Computed values

Q: What does r2SCAN+rVV10 give for the reaction Nb-O + H2 → Nb-H + H-O of one molecule with one Nb-O bond in amorphous Nb2O5 (at one 1.88 Å bond picked for a low transition state and for a low product, with the attacked Nb bonded to 5 O, and the leaving O to 2 Nb at an angle of 99° to the bond, with the molecule beside it, before it reacts) (remark: a learned potential made the glass)?
A: The d(Nb–O) between the attacked and leaving atoms is 1.92 Å, the d(Nb–H) between the attacked atom and the attacking atom from the molecule is 2.16 Å, the distance d(H–H) between the molecule's attacking atom and the atom being transferred is 0.76 Å and the distance of the transferred hydrogen atom from the leaving oxygen atom is 2.01 Å.